4H-silicon carbide, Rh_{i} center, μ_tot(q = 0) = 1 μB, μ_tot(q = -1) = 0 μB
functional: HISS + one-dimensional multiphonon theory with HSE06 coupling
remark: the carrier changes its orbital on the way; from an extrapolated curve; other routes probably dominate; depends on where the coupling is taken; such values missed their lab check badly, and real capture can be far faster
direct multiphonon-emission cross section for valence-band hole capture at 300 K, q = -1: 2.6e-19 cm²

P21/c ZrO2 with 6.25% of the cations replaced by Lu, charge-balanced by O vacancies at 1.56% site concentration, epitaxially strained to the (001) plane of the polar phase at -2% biaxial strain, in its own lowest-energy orientation, single Zr30Lu2O63 SQS
functional: DFT-r2SCAN
remark: not checked against measurements
tr(ε^S)/3 (static, relative): 18.7
strain-clamped static relative permittivity normal to the film, longest cell axis out of plane and unique twofold axis in plane: 16.1
mean optical dielectric constant: 4.81
lowest eigenvalue of the clamped static dielectric tensor: 15.8
intermediate principal value of the clamped static dielectric tensor: 19.8
largest eigenvalue of the static dielectric tensor at fixed strain: 20.5